First-principles data

## Ta-Nb-Rh compound Ta5NbRh2 in P-4m2
r2SCAN meta-GGA results
cell length a: 5.149 Å
cell parameter along the c axis: 5.122 Å

## In2ZrF6 (indium zirconium fluoride) in C2/m
HSE06 hybrid DFT results
cell length a: 7.106 Å
lattice parameter b: 7.803 Å
cell parameter along the c axis: 7.482 Å
crystal density: 3.782 g/cm³
average nearest-neighbour interatomic distance: 2.137 Å
conventional-cell β: 113.0 °

## ScRhNi2B in P4/mmm
r2SCAN meta-GGA results
cell length a: 3.900 Å
cell parameter along the c axis: 4.066 Å

## LaYO2 (lanthanum yttrium oxide) in R-3m
DFT (PBEsol) results
cell length a: 3.820 Å
cell parameter along the c axis: 19.30 Å